Calculated properties

Calculations on the elementary step *Al(C<sub>2</sub>H<sub>5</sub>)<sub>2</sub>(acac) → *Al(C<sub>2</sub>H<sub>5</sub>)<sub>2</sub> + *acac on the Al/Ni termination of NiAl(110) (acac: acetylacetonate) with harmonic transition-state theory on RPBE//rev-vdW-DF2 (remark: DFT didn't follow the whole path; the reactant is unbound in this method, so this means little) yield a 200 °C forward rate constant, log10(k/s⁻¹) of 3.5, a 300 °C forward rate constant, log10(k/s⁻¹) of 5.4 and a 400 °C forward rate constant, log10(k/s⁻¹) of 6.7.